Compound & Space group & System & Functional & Calculated energy band gap [eV] \\
\hline
MoBSe3 & P-3m1 & - & HSE06 & 1.54 \\
KCu2PSe4 & P3121 & - & HSE06 & 1.92 \\
Lu5CdSc5SiO18 & Pc & - & r²SCAN0 & 5.75 \\
Zr2OsPd2Cd2 & I4/mmm & - & r2SCAN & 0.00 \\
In4SnSe2S6 & R3m & - & r²SCAN+rVV10 & 0.44 \\
Bi2AsS2 & C2/m & - & HSE06 & 0.63 \\
Na16Li4H2(CH3)(CN2)8(NH2) & P1 & - & HSE06 & 4.92 \\
Sr5Sn2O9 & P42/mnm & - & r2SCAN & 3.54 \\
Ti6TaV7S26 & P-3 & - & HSE06 & 0.68 \\
TiTa2O7 & C2/c & - & HSE06 & 3.92 \\
NaHf2TaN4 & P63/mmc & - & r2SCAN & 0.84 \\
Ta9O21(AsO4) & I-4 & - & r2SCAN & 3.32 \\
RaGeSi5N8 & Cm & start: r²SCAN & GW (G0W0@r²SCAN) & 5.34 \\
CsRh4GeSiAs & P4/mmm & - & r2SCAN & 0.00 \\
gamma-yttrium disilicate & - & - & HSE06 & 6.73 \\
Cu2InAlSe3S & P1 & - & DD-RSH-CAM with spin-orbit coupling & 2.10 \\